Calculated properties

Formula; Case; Method; Remark; Mean Br-Sn ICOHP for added bromine bonded to 1 Sn [eV]; Mean BO(Br–Sn) by ICOBI, added Br bonded to 1 Sn
clean (110) surface of rutile-phase SnO₂ following HBr adsorption to a coverage of 0.8 molecules/nm²; 1.29 nm² supercell; r2SCAN+rVV10; "from a provisional projection; sensitive to the slab's thickness"; -4.70; 0.70